DFT results

Q: What does PBEsol on r2SCAN geometries give for an extra Cu atom in hydrogenated amorphous silicon, with 10% H (Fermi level at mid-gap) (remark: not checked against measurements; a learned potential made the glass)?
A: The equilibrium charge state is 1 e.

Task: estimate the DFT-r2SCAN result for an additional Zn atom dissolved in a-SiC:H (42% H) (midgap Fermi level) (remark: not checked against measurements; the glass is a bond-switching model; no lower charge was tried).
Answer: equilibrium charge state 0.00 e

Q: What does HSE06 on r2SCAN geometries give for Ni interstitial at the C-core 90° basal Shockley partial dislocation in CSi (P63mc) (4H polytype, Burgers vector 1/3⟨1-100⟩, line along ⟨11-20⟩, glide plane (0001), core structure: glide set, with the double-period reconstruction, one defect per 12.3 Å of line) (remark: not checked against measurements)?
A: The ground-state charge of the core-segregated defect with E_F at the middle of the band gap is 0.00 e, the lowest-formation-energy charge state in the bulk crystal, E_F at midgap is 0.00 e, the charge transition level ε(+1/0) at the dislocation core, relative to the bulk VBM is 1.01 eV, the charge transition level ε(0/-1) at the dislocation core, relative to the bulk VBM is 2.13 eV, the (+2/+1) transition level above the bulk valence band maximum for the defect in bulk material is 0.38 eV and the (+1/0) transition level above the bulk valence band maximum for the defect in bulk material is 0.70 eV.

Q: What does HSE06 on r2SCAN geometries give for Ni_Ge at the 90° Shockley partial in Ge (Fd-3m) (Burgers vector 1/6⟨112⟩, line along ⟨110⟩, glide plane (111), core structure: glide set, with the double-period reconstruction, one defect per 16.1 Å of line) (remark: not checked against measurements; an electronic state is unsure)?
A: The ground-state charge of the core-segregated defect with E_F at the middle of the band gap is -2 e, the lowest-formation-energy charge state in the bulk crystal, E_F at midgap is -1 e, the charge transition level ε(-1/-2) at the dislocation core, relative to the bulk VBM is 0.33 eV, the (0/-1) transition level above the bulk valence band maximum for the defect in bulk material is 0.10 eV and the (-1/-2) transition level above the bulk valence band maximum for the defect in bulk material is 0.40 eV.